| Formula | System | Functional | Remark | O K-edge XAS onset shift vs. the same atom in the defect-free structure [eV] | O K-edge XAS centroid shift vs. the same atom in the defect-free structure [eV] |
|---|---|---|---|---|---|
| amorphous InGaZnO4 | O atom (neighbours In at 2.11 Å (which has 5 O), In at 2.12 Å (5 O), In at 2.13 Å (5 O); 2.81 Å from the defect) at an O vacancy (charge 0; the missing O was bonded to 1 In, 1 Ga and 1 Zn; nearest metals Ga at 1.7 Å, Zn at 1.8 Å, In at 2.4 Å, Zn at 3.2 Å and In at 3.4 Å) | r2SCAN with half a core hole | such values missed their lab check; a learned potential made the glass | -0.06 | -0.07 |